A neutral Ga vacancy in Ta5GaB2 in Fmmm (32-atom cell) was studied in HSE06, where its average DOS within approximately ±0.4 eV of the Fermi level equals 0.420 states/eV per atom.
Within r²SCAN, As substituting for N (site 2 of 2) in Hf8CN4 in R-3m (1 in 8) is found to have an average DOS within approximately ±0.4 eV of the Fermi level of 0.414 states/eV per atom.
Within HISS+SOC, an ultrathin sheet of GaAl3N3Sb in P3m1, no. 156 (1-layer) (remark: doubtful) is found to have an average DOS within approximately ±0.2 eV of the Fermi level of 0.092 states/eV per atom.
Within MEAM (force field), Fe6Mn2Co in R-3 is found to have a K0 of 164 GPa.
Within r²SCAN, the (11-20) surface of BeHgS2 in R3m (3.7 Å film) is found to have a theoretical smallest valence-to-conduction band gap at the same k-point of 2.793 eV.
Within r²SCAN, Nb3Au in Pm-3n, no. 223 is found to have a length of lattice vector a of 5.217 Å. Measurements on it find a = 5.21 Å (A15).
Within r2SCAN+SOC, SrRuGe3(1 0 0) surface in I4mm, no. 107 (11.1 Å thick film) is found to have a γ_surf of 0.94 J m⁻².
Within TASK, Cu3Al3SiSe8 in P-4, no. 81 (remark: doubtful) is found to have an electron effective mass of 0.43 m0.
Within r²SCAN, Cd5SSe4 in I-4m2, no. 119 is found to have a harmonic mean of the directional hole effective masses of 0.274 m0.
Al5PSb4(11-20) surface in R3m, no. 160 (4.3 Å thick film) was studied in GGA-PBEsol, where its IP equals 5.31 eV.
Substitutional rubidium on the cesium site in CsLi2H3O3 in P2_1/m, no. 11 (1 of 4 replaced) was studied in mTASK, where its theoretical largest Eg near the Fermi energy equals 7.976 eV and its theoretical energy separation between the highest filled and lowest empty states equals 7.976 eV.
Within HSE06, Ba4Cu4Co2O4SeS3 in Amm2 (remark: doubtful: it includes the strain energy of another functional's geometry) is found to have an enthalpy of formation of -1.52 eV per atom.